Calculated properties

phosphorus-doped oxide (PSG) with 1 P per 8 Si (Si32P4O74 cell), reaction P=O + HF → P(F)-OH of one molecule with one P=O bond, at a 1.45 Å bond chosen as representative, where the P under attack has four O neighbors at 1.45, 1.57, 1.57 and 1.58 Å and the O of the double bond is bonded to 1 P / PBE0-D3(BJ) on r2SCAN+rVV10 geometries (remark: barely checked against measurements; the glass is a bond-switching model; probably about 0.2 eV too low, to judge by coupled cluster on molecules) / transition-state energy (relative to the free gas and the empty glass): 0.64 eV / activation barrier (from the molecule's lowest state beside the bond): 1.33 eV
non-crystalline CaMgSi2O6, reaction Si-O + H2O → Si-OH + H-O of one molecule with one Si-O bond, one typical bond, r(Si–O) = 1.59 Å, CN(attacked Si) = 4 O, CN(leaving O) = 1 Si + 2 Ca, θ at O = 129°, 130° relative to the bond / rev-vdW-DF2 on r2SCAN+rVV10 geometries (remark: barely checked against measurements; a learned potential made the glass; other bonds change too; probably about 0.2 eV too low, to judge by coupled cluster on molecules; the search is unsure in glasses with a metal; the highest of 2 saddles; the attacked bond doesn't fully break; a higher saddle may lie on the way) / transition-state energy (relative to the free gas and the empty glass): 1.05 eV
β-Si3N4(0001) with surface group densities of 6.0 nm⁻² (OH) and 6.0 nm⁻² (NH), reaction Ru(tmm)(CO)3 → Ru(tmm)(CO)2* + CO (Ru(tmm)(CO)3 = tricarbonyl(trimethylenemethane)ruthenium) at a full inhibitor layer of (dimethylamino)trimethylsilane (bound by SiMe3(NMe2) + H* → SiC3H9* + C2H7N; 2.0 per nm²), less one molecule per cell,, 1.50 nm² of surface per supercell / optB88-vdW//r2SCAN+rVV10 (remark: not checked against measurements; an unconfirmed saddle; the slab has a lower form) / transition-state energy (relative to the separated reactants): 0.71 eV / activation barrier (from the adsorbed state): 1.55 eV / shift of the transition-state energy by the inhibitor (inhibited less uninhibited surface, each at its best site): -0.23 eV
amorphous Si2N2O, reaction Si-O + H2 → Si-H + H-O of one molecule with one Si-O bond, at one 1.68 Å bond picked for a low product, with the attacked Si bonded to 3 O and 1 N, and the leaving O to 2 Si at an angle of 89° to the bond / PBE0-D3(BJ) on r2SCAN+rVV10 geometries (remark: barely checked against measurements; a learned potential made the glass; probably about 0.2 eV too low, to judge by coupled cluster on molecules) / transition-state energy (relative to the free gas and the empty glass): 2.20 eV / activation barrier (from the molecule's lowest state beside the bond): 1.97 eV
W(110) (clean surface), reaction MoOCl4 → MoOCl3* + Cl* at a full inhibitor layer of aniline (bound by aniline → C6H6N* + ½ H2; 2.0 per nm²), less one molecule per cell,, 1.48 nm² of surface per supercell / rev-vdW-DF2//r2SCAN+rVV10 (remark: not checked against measurements) / transition-state energy (relative to the separated reactants): -6.05 eV / activation barrier (from the adsorbed state): 0.14 eV / reaction energy (from the separated reactants to the adsorbed products): -6.57 eV
bare Ru(0001), reaction HfI4 → HfI3* + I* at a full inhibitor layer of trimethoxy(propyl)silane (bound by Si(nPr)(OMe)3 → SiC6H15O3* + ½ H2; 1.9 per nm²), 1.57 nm² cell / optB88-vdW//r2SCAN+rVV10 (remark: not checked against measurements; the inhibitors move aside, over an unknown barrier; the top may be a constrained point on the way into the layer) / transition-state energy (relative to the separated reactants): -0.68 eV / shift of the transition-state energy by the inhibitor (inhibited less uninhibited surface, each at its best site): 3.96 eV
OH-terminated amorphous SiO2 (4.1 OH nm⁻²), reaction O-[C3H9Si]* + AlMe3 → O-AlMe2* + [C3H9Si]Me (AlMe3 = trimethylaluminium) at a full inhibitor layer of (dimethylamino)trimethylsilane (bound by SiMe3(NMe2) + H* → SiC3H9* + C2H7N; 2.8 per nm²), 1.45 nm² of surface per supercell / optB88-vdW//r2SCAN+rVV10 (remark: not checked against measurements; one patch of a glass that a learned potential made; the slab has a lower form) / transition-state energy (relative to the separated reactants): 1.03 eV / activation barrier (from the adsorbed state): 1.70 eV / reaction energy (from the separated reactants to the adsorbed products): -0.99 eV / reaction energy (from the separated reactants to the separated products): -0.53 eV
OH-terminated amorphous Ta2O5 (4.7 OH nm⁻²), reaction MoOCl4 → MoOCl3* + Cl* (with one of the surface's O pulled off it and onto the Mo), 1.27 nm² of surface per supercell / rev-vdW-DF2//r2SCAN+rVV10 (remark: r2SCAN+rVV10 missed its lab check on barriers; a lower path may exist; one patch of a glass that a learned potential made; the slab has a lower form) / transition-state energy (relative to the separated reactants): -1.00 eV
amorphous Al2O3 with 7.2 OH per nm², reaction O-[C2H6ClSi]* + MoCl5 → O-MoCl4* + [C2H6ClSi]Cl at a full inhibitor layer of dichlorodimethylsilane (bound by SiMe2Cl2 + H* → SiC2H6Cl* + HCl; 3.6 per nm²), less one molecule per cell,, 1.11 nm² cell / HSE06-D3(BJ)//r2SCAN+rVV10 (remark: not checked against measurements; an unconfirmed saddle; one patch of a glass that a learned potential made; the slab has a lower form) / transition-state energy (relative to the separated reactants): 0.49 eV / activation barrier (from the adsorbed state): 1.36 eV
porous carbon-doped oxide (SiCOH) with a methyl-to-silicon ratio of 2:3 (Si27C18O45H54 supercell), reaction Si-CH3 + HCl → Si-Cl + CH4 of one molecule with one Si-CH3 bond, at one 1.84 Å bond picked for a low transition state, with the attacked Si bonded to O at 1.62, O at 1.62, O at 1.63 and C at 1.84 Å, and the leaving C to 3 H and 1 Si at angles of 111°, 111° and 112° to the bond / rev-vdW-DF2 on r2SCAN+rVV10 geometries (remark: barely checked against measurements; the glass is a bond-switching model; probably about 0.2 eV too low, to judge by coupled cluster on molecules) / transition-state energy (relative to the free gas and the empty glass): 1.46 eV / activation barrier (from the molecule's lowest state beside the bond): 1.85 eV
Mo(110) (clean surface), reaction MoO2Cl2 → MoO2Cl* + Cl* at a full inhibitor layer of N,N-dimethylaniline (bound by PhNMe2 → C8H10N* + ½ H2; 2.0 per nm²), 1.54 nm² of surface per supercell / rev-vdW-DF2//r2SCAN+rVV10 (remark: not checked against measurements; a higher saddle may lie on the way; from a constrained structure, not a true saddle) / transition-state energy (relative to the separated reactants): -1.58 eV / activation barrier (from the adsorbed state): 1.07 eV
hydrogenated amorphous silicon carbonitride (SiCN:H) with 39% H (modelled as Si36N22C28H54), reaction Si-N + CH3OH → Si-OCH3 + H-N of one molecule with one Si-N bond, at one 1.76 Å bond picked as typical, with the attacked Si bonded to 4 N, and the leaving N to 1 H and 2 Si at angles of 112° and 113° to the bond / PBE0-D3(BJ) on r2SCAN+rVV10 geometries (remark: barely checked against measurements; the glass is a bond-switching model; probably about 0.2 eV too low, to judge by coupled cluster on molecules; the highest of 2 saddles) / transition-state energy (relative to the free gas and the empty glass): 2.31 eV / activation barrier (from the molecule's lowest state beside the bond): 2.95 eV
amorphous Hf2Si2O5N2, reaction Hf-O + H2O → Hf-OH + H-O of one molecule with one Hf-O bond, at one 1.96 Å bond picked for a low product, with the attacked Hf bonded to 6 O, and the leaving O to 2 Hf at an angle of 147° to the bond / r2SCAN+rVV10 (remark: barely checked against measurements; a learned potential made the glass; other bonds change too; probably about 0.2 eV too low, to judge by coupled cluster on molecules; the search is unsure in glasses with a metal; the attacked bond doesn't fully break) / transition-state energy (relative to the free gas and the empty glass): -0.74 eV / activation barrier (from the molecule's lowest state beside the bond): 1.09 eV
amorphous As2Se3, reaction As-Se + H2O → As-OH + H-Se of one molecule with one As-Se bond, mean over 3 typical bonds / PBE0-D3(BJ) on r2SCAN+rVV10 geometries (remark: barely checked against measurements; a learned potential made the glass; probably about 0.2 eV too low, to judge by coupled cluster on molecules; at some sites the attacked bond doesn't fully break) / transition-state energy (relative to the free gas and the empty glass): 1.35 eV / activation barrier (from the molecule's lowest state beside the bond): 1.57 eV
a-Si:H with C_H = 10 at.% (simulation cell: H12Si108), reaction Si-Si + HF → Si-F + H-Si of one molecule with one Si-Si bond, lowest identified by screening such bonds / r2SCAN on r2SCAN+rVV10 geometries (remark: barely checked against measurements; a learned potential made the glass; some cells of the glass have a lower form; probably about 0.2 eV too low, to judge by coupled cluster on molecules) / transition-state energy (relative to the free gas and the empty glass): 0.37 eV
Si36F8O68 model of FSG (SiOF) containing 7 atom % F, reaction Si-F + H2 → Si-H + HF of one molecule with one Si-F bond, single 1.58 Å bond chosen as typical, d(Si–F) = 1.58 Å and d(Si–O) = 1.60, 1.61, 1.61 Å at the attacked Si, leaving F coordinated to 1 Si / PBE0-D3(BJ) on r2SCAN+rVV10 geometries (remark: barely checked against measurements; the glass is a bond-switching model; probably about 0.2 eV too low, to judge by coupled cluster on molecules) / transition-state energy (relative to the free gas and the empty glass): 2.55 eV / activation barrier (from the molecule's lowest state beside the bond): 2.67 eV
clean TiN(100) surface, reaction Ru(EtCp)(dmpd) → Ru(EtCp)* + dmpd* (Ru(EtCp)(dmpd) = (2,4-dimethylpentadienyl)(ethylcyclopentadienyl)ruthenium) at a full inhibitor layer of acetic acid (bound by AcOH → C2H3O2* + ½ H2; 5.6 per nm²), 1.78 nm² of surface per supercell / rev-vdW-DF2//r2SCAN+rVV10 (remark: not checked against measurements; from a constrained structure, not a true saddle) / transition-state energy (relative to the separated reactants): 7.02 eV / shift of the transition-state energy by the inhibitor (inhibited less uninhibited surface, each at its best site): 6.65 eV
non-crystalline HfSiO4, reaction Si-O + H2O → Si-OH + H-O of one molecule with one Si-O bond, one scissile bond (1.59 Å, chosen for a low TS), attacked Si center bound to 4 O, leaving-group O to 1 Si and 1 Hf at 117° to the scissile bond / r2SCAN+rVV10 (remark: barely checked against measurements; a learned potential made the glass; other bonds change too; probably about 0.2 eV too low, to judge by coupled cluster on molecules; the search is unsure in glasses with a metal; the attacked bond doesn't fully break) / transition-state energy (relative to the free gas and the empty glass): -0.43 eV
a-SiBCN containing 8 at.% H (Si28B24N54C8H10 cell), reaction Si-C + H2O → Si-OH + H-C of one molecule with one Si-C bond, lowest identified by screening such bonds / r2SCAN on r2SCAN+rVV10 geometries (remark: barely checked against measurements; the glass is a bond-switching model; this glass's gap and easiest reactions may be those of defects; probably about 0.2 eV too low, to judge by coupled cluster on molecules; the molecule may have easier ways to react; a higher saddle may lie on the way) / transition-state energy (relative to the free gas and the empty glass): -0.16 eV
amorphous WO3 with 4.1 OH per nm² (a model of tungsten's native oxide), reaction [C4H10O3P]* + Ru(tmm)(CO)3 → [C4H10O3P]Ru(tmm)(CO)2* + CO (Ru(tmm)(CO)3 = tricarbonyl(trimethylenemethane)ruthenium) at a full inhibitor layer of butylphosphonic acid (bound by BuPO3H2 + OH* → PC4H10O3* + H2O; 1.4 per nm²), 1.46 nm² cell / r2SCAN+rVV10 (remark: not checked against measurements; from a constrained structure, not a true saddle; its electronic state is in doubt; may be too low, as electrons probably enter the slab's coarsely sampled conduction band; one patch of a glass that a learned potential made) / transition-state energy (relative to the separated reactants): 1.39 eV / activation barrier (from the adsorbed state): 2.13 eV
organosilicate glass (SiCOH) with one methyl group to each Si (modelled as Si22C22O33H66), reaction Si-O + HBr → Si-Br + H-O of one molecule with one Si-O bond, at one 1.63 Å bond picked as typical, with the attacked Si bonded to 3 O and 1 C, and the leaving O to 2 Si at an angle of 130° to the bond / r2SCAN on r2SCAN+rVV10 geometries (remark: barely checked against measurements; the glass is a bond-switching model; probably about 0.2 eV too low, to judge by coupled cluster on molecules) / transition-state energy (relative to the free gas and the empty glass): 1.46 eV / activation barrier (from the molecule's lowest state beside the bond): 1.49 eV
OH-terminated amorphous HfO2 (6.7 OH nm⁻²), reaction O-[C3H9Si]* + HfCp2Cl2 → O-Hf(C5H5)2Cl* + [C3H9Si]Cl (HfCp2Cl2 = dichlorobis(cyclopentadienyl)hafnium) at a full inhibitor layer of (dimethylamino)trimethylsilane (bound by SiMe3(NMe2) + H* → SiC3H9* + C2H7N; 2.5 per nm²), less one molecule per cell,, 1.19 nm² of surface per supercell / optB88-vdW//r2SCAN+rVV10 (remark: not checked against measurements; one patch of a glass that a learned potential made) / transition-state energy (relative to the separated reactants): 1.53 eV / activation barrier (from the adsorbed state): 2.84 eV / reaction energy (from the separated reactants to the adsorbed products): -0.97 eV / reaction energy (from the separated reactants to the separated products): -0.09 eV
bare Cu(111), reaction Hf(NMe2)4 → C8H23HfN4* + H* (by C-H scission; Hf(NMe2)4 = tetrakis(dimethylamido)hafnium) at a full inhibitor layer of methanesulfonic acid (bound by MeSO3H → CH3SO3* + ½ H2; 5.4 per nm²), 1.48 nm² cell / optB88-vdW//r2SCAN+rVV10 (remark: not checked against measurements; an inhibitor lifts off the surface, over an unknown barrier; an unconfirmed saddle; includes a rearrangement of the surface; the inhibitors move aside, over an unknown barrier; the reference layer relaxed to a lower form) / transition-state energy (relative to the separated reactants): 0.06 eV / activation barrier (from the adsorbed state): 0.88 eV
Co(0001) (clean surface), reaction C6H6N* + H2 → aniline + H* at a full inhibitor layer of aniline (bound by aniline → C6H6N* + ½ H2; 2.0 per nm²), 1.47 nm² of surface per supercell / rev-vdW-DF2//r2SCAN+rVV10 (remark: r2SCAN+rVV10 missed its lab check on layers' densities and losses) / transition-state energy (relative to the separated reactants): 0.34 eV / largest barrier from a minimum on the path itself: 0.34 eV / reaction energy (from the separated reactants to the adsorbed products): -0.77 eV / reaction energy (from the separated reactants to the separated products): 0.56 eV / desorption energy of the gaseous product: 1.32 eV
(0001) surface of wurtzite CoO bearing 5.7 bridging OH groups per square nanometre, representing cobalt native oxide, reaction MoF6 → MoF5* + F*, 1.40 nm² of surface per supercell / HSE06-D3(BJ)//r2SCAN+rVV10 (remark: r2SCAN+rVV10 missed its lab check on barriers; a higher saddle may lie on the way; a lower path may exist; other bonds change too; the saddle may be that of another motion) / transition-state energy (relative to the separated reactants): -2.71 eV
Cu2O(100) with 5.6 bridging OH per nm² (a model of copper's native oxide), reaction Ru(EtCp)2 → C14H17Ru* + H* (by C-H scission, and then H2O leaves to the gas; Ru(EtCp)2 = bis(ethylcyclopentadienyl)ruthenium) at a full inhibitor layer of bis(dimethylamino)dimethylsilane (bound by SiMe2(NMe2)2 + H* → SiC4H12N* + C2H7N; 1.4 per nm²), 1.43 nm² cell / HSE06-D3(BJ)//r2SCAN+rVV10 (remark: not checked against measurements) / transition-state energy (relative to the separated reactants): 0.74 eV / activation barrier (from the adsorbed state): 1.67 eV / shift of the transition-state energy by the inhibitor (inhibited less uninhibited surface, each at its best site): 0.29 eV / reaction energy (from the separated reactants to the adsorbed products): 0.42 eV / reaction energy (from the separated reactants to the separated products): 1.23 eV